Simulation summary

With LDA, we obtain for AlB3As4 (P-6m2, no. 187) a formation energy of 0.70 eV/atom.